| compound | symmetry | system | method | result |
|---|---|---|---|---|
| NiAl | Pm-3m | off-center F_Ni paired with off-center O_Ni, CsCl prototype, supercell of 108 sites, d = 2.35 Å, d_site = 2.86 Å, no host neighbours in common, F next to 2 Al, O next to 4 Al and 1 Ni | DFT (r2SCAN) | V_rel(pair) − ΣV_rel(isolated defects) -1.0 Å³; maximum displacement d_max of the host atoms 0.33 angstrom; Bader charge on F -1.01 e; shortest fluorine-aluminum distance 1.87 angstrom; distance of the fluorine atom from its nominal lattice position 1.12 angstrom; Bader charge on O -1.69 e |
| Ir | Fm-3m | substitutional-interstitial Cu-N pair (Cu on the Ir site), 108-site supercell, pair separation 3.20 Å, 2 common host neighbors, N coordinated by 4 Ir | DFT (r2SCAN) | V_rel(pair) − ΣV_rel(isolated defects) 0.1 Å³; maximum displacement d_max of the host atoms 0.24 angstrom; Bader charge on Cu 0.38 e; shortest copper-iridium distance 2.71 angstrom; distance of the copper atom from its nominal lattice position 0.01 angstrom; Bader charge on N -0.85 e |